With PET-MAD-S 1.6+D3(BJ) (machine-learned potential), we obtain for Zr2S3Se (space group #12) a mean atomic volume of 24.0 Å3/atom.